Simulation summary

According to r2SCAN, Co1 Pt2 in R-3m has a net moment of 0.0 μB per atom. At the r2SCAN level, Ca2 In3 Na3 O10 Sr2 in C2/m shows a net moment of 0.0 μB per atom. At the r2SCAN level, ZrOs2 in P63/mmc shows a net moment of 0.0 μB per atom. According to r²SCAN+U, Mg5Cr7O16 in C2221 (remark: the magnetic order is undecided) has a net moment of 0.3 μB per atom. According to r2SCAN, Ge4 Y5 in Cmce has a net moment of 0.0 μB per atom. According to r2SCAN, Cu1 In1 Li1 S4 Tl1 in I-4 has a net moment of 0.0 μB per atom. According to r²SCAN+U, Ba1 Ni1 O2 in I-42d has a net moment of 0.0 μB per atom. According to r2SCAN, Ba3 La1 O12 Ru2 Ta2 in P-4m2 has a net moment of 0.1 μB per atom. According to r2SCAN, gamma′-TiCo3 has a net moment of 0.7 μB per atom. According to r²SCAN+rVV10, As4 Ca8 Cd3 Mg1 Te6 in P-3m1 has a net moment of 0.0 μB per atom. According to r²SCAN+rVV10, Ag1 Cs2 Sb1 Te4 in Fddd has a net moment of 0.0 μB per atom. According to r²SCAN+rVV10, In1 Pr1 S4 Sr1 in Pnma (remark: 4f moments left out) has a net moment of 0.0 μB per atom.